First-principles data

Crystal & Case & Method & Remark & Ferroelectric displacement of the metal cations along the M–O chain axis [Å] \\
\hline
an NbOI2-type monolayer of TiOBr2 & relaxed from a polar start & LDA & the same calculation in r2SCAN+rVV10 missed its lab check & 0.133 \\
monolayer HfOCl$_2$ in the NbOI$_2$ structure & energy-minimized from a polar starting model & r2SCAN & the same calculation in r2SCAN+rVV10 missed its lab check; it has no polar well & 0.000 \\